Computed values

Task: estimate the hybrid DFT (HSE06) result for an O vacancy with added NH near the interface of amorphous Al2O3 on amorphous InGaZnO4 (6.4 Å into the amorphous InGaZnO4 from interface 1) (remark: one site in one model; the passivant doesn't stay bonded at the defect; its depth differs with its charge).
Answer: Hirshfeld spin moment of the N atom carrying the most spin, charge state +3 0.45 Bohr magnetons

Q: What does scalar-relativistic CCSD(T) give for an isolated system of one neutral yttrium atom and one neutral tin atom (head-on impact, CM-frame energies, lowest electronic state obtained) (remark: not checked against measurements)?
A: The classical turning point at 1000 eV is 0.696 Å and the classical turning point at 3000 eV is 0.4903 Å.